Calculated properties

crystal & space group & theory & result \\
\hline
orthorhombic Pb$_2$Ga$_2$Ba$_3$ & Immm & r2SCAN meta-GGA & ⟨ε$_2$^inter⟩ (800–2500 nm) 13 \\
tetragonal PdCoAs & P4/nmm & r2SCAN meta-GGA & C$_{11}$ 242 GPa; C$_{12}$ 135 GPa; C$_{13}$ 131 GPa; C$_{33}$ 309 GPa; C$_{44}$ 41.4 GPa; C$_{66}$ 57.3 GPa \\